[GGA-PBEsol] LaSF in P-6m2, hexagonal, (11-20) surface, 8.2-Å-thick slab: γ_surf = 0.84 J m⁻²